Simulation summary

Q: What does PBEsol give for TaVBC (Cmcm, #63)?
A: The computed E_gap is 0.00 eV.

Q: What does HSE06 give for Ba₃Nb₂VO₉ (P3̄m1, #164)?
A: The computed direct band gap is 0.66 eV.